First-principles data

Pt₆GeSb (space group I4mm, No. 107) by LDA (remark: doubtful: it includes the strain energy of another functional's geometry) -> ΔHf -0.13 eV per atom
Pt₉Re (space group P6̄m2, No. 187) by PBEsol (remark: doubtful: it includes the strain energy of another functional's geometry) -> ΔHf 0.02 eV per atom